Simulation summary

Crystal	Space group	Method	Result
Zn$_2$Rh$_4$Ba$_3$	C2/m, no. 12	r2SCAN meta-GGA	mean net atomic charge of Ba from Bader analysis 1.14 e; mean net atomic charge of Rh from Bader analysis -0.87 e; mean net atomic charge of Zn from Bader analysis 0.03 e
IrCu2Zn5	I4/mmm	r2SCAN meta-GGA	volume per atom 13.0 Å³/atom